Computed values

Task: estimate the r2SCAN+rVV10 result for Pb3AtBr5 [C2/m, No. 12].
Answer: shortest Pb–Br bond length 3.00 Å and shortest Pb–At bond length 3.18 Å

Task: estimate the r2SCAN result for V6Mo5Sb (vanadium molybdenum antimonide) [Immm, No. 71].
Answer: vanadium 3d density of states at the Fermi energy per eV per vanadium atom 0.65, molybdenum 4d density of states at the Fermi energy per eV per molybdenum atom 0.33, antimony 5s density of states at the Fermi energy per eV per antimony atom 0.029 and antimony 5p density of states at the Fermi energy per eV per antimony atom 0.23

Task: estimate the r2SCAN+rVV10 result for Rb3Ag2CaCl9 (rubidium silver calcium chloride) [P-3m1, No. 164].
Answer: L* value 32, color coordinate a* -10, CIELAB yellow-blue coordinate b* 35 and colour coordinate C* (CIELAB) 36

Q: What does r2SCAN give for SrNi3As2 [C2/m]?
A: The L* value is 73, the color coordinate a* is -1, the CIELAB yellow-blue coordinate b* is 5 and the colour coordinate C* (CIELAB) is 5.

Q: What does r2SCAN give for the Ba-Mg-Zn compound Ba2Mg3Zn4 [Cmce, No. 64]?
A: The reflectance at a wavelength of 450 nm is 58 %, the reflectance at a wavelength of 550 nm is 62 %, the reflectance at a wavelength of 633 nm is 69 % and the reflectance at a wavelength of 650 nm is 70 %.

Q: What does HSE06 give for ordered Rb1.5Na0.5TlCl3 [C2/m, No. 12]?
A: The calculated minimum direct band gap is 4.66 eV, the calculated band gap including spin-orbit coupling is 4.47 eV and the calculated minimum direct band gap with spin-orbit coupling is 4.48 eV.

Task: estimate the r2SCAN+U result for RbPb2Co2F11 (rubidium lead cobalt fluoride) [Imm2, No. 44].
Answer: mean Bader charge on rubidium atoms 0.94 e, mean Bader charge on lead atoms 1.64 e, mean Bader charge on cobalt atoms 1.97 e and mean Bader charge on fluorine atoms -0.74 e

Q: What does r2SCAN give for La4RhSn2 [P21/m]?
A: The Fermi-level DOS including spin-orbit effects is 0.42 per eV per atom.